Calculations on the neutral Y vacancy in Ni3PtY2Si4 (P-4m2) (30-atom supercell) with GGA-PBEsol yield a N(E) within ~0.4 eV of EF of 0.488 states/eV per atom.